B_i at the Σ3(111)[1-10] STGB in bcc Mo, 0.17 nm² of boundary per B atom, tensile test along the boundary normal at T = 0 K, in-plane lattice constants held fixed, 30-site bicrystal, shortest in-plane dimension 4.5 Å, boundary separation 14 Å, zero strain at the length of the solute-free bicrystal by r2SCAN -> distance between the Mo-Mo neighbours that the load stretches most (at 0% strain) 2.94 Å, largest inscribed sphere radius at 0% strain, with atoms treated as points 1.8 Å